rev-vdW-DF2 gives solid Os(C7H10)(C6H6) (C7H10 has SMILES CC1=CCCC=C1) (molecular crystal, space group P212121, 4 formula units per primitive cell, hypothetical packing copied from the Ru analogue) (remark: this method missed its lab check on differences between like compounds) a change in zero-point energy on sublimation of -3.3 kJ/mol.

rev-vdW-DF2 predicts that solid Cu(C10H12NO)2 (C10H12NO has SMILES CC(C)N=c1cccccc1[O-]) (molecular crystal, space group P41212, 4 formula units per primitive cell) (remark: this method missed its lab check on differences between like compounds) has a change in zero-point energy on sublimation of -3.8 kJ/mol.

rev-vdW-DF2 predicts that the sublimation Rh2(C11H19N2)4(s) → Rh2(C11H19N2)4(g) (C11H19N2 has SMILES CC(C)(C)c1cc(C(C)(C)C)[n-]n1) (molecular crystal, space group C2/c, 2 formula units per primitive cell) (remark: this method missed its lab check on differences between like compounds) has a change in zero-point energy on sublimation of -1.1 kJ/mol.

rev-vdW-DF2 predicts that solid Ga(C5H7O3)3 (C5H7O3 has SMILES COC(=O)C=C(C)[O-]) (molecular crystal, space group P-1, 2 formula units per primitive cell, hypothetical packing copied from the Al analogue) (remark: this method missed its lab check on differences between like compounds) has a change in zero-point energy on sublimation of -5.5 kJ/mol.